Computed values

a-Al$_{2}$O$_{3}$ with an OH site density of 7.2 sites/nm², reaction [C6H6N]* + WF6 → F* + [C6H6N]WF5 at a full inhibitor layer of aniline (bound by aniline + OH* → C6H6N* + H2O; 4.5 per nm²), less one molecule per cell,, 1.11 nm² cell | HSE06-D3(BJ)//r²SCAN+rVV10 (remark: not checked against measurements; from a constrained structure, not a true saddle; one patch of a glass that a learned potential made; the slab has a lower form) | E$_{TS}$ relative to the separated reactants 0.88 eV | ΔE‡ (from the adsorbed state) 1.62 eV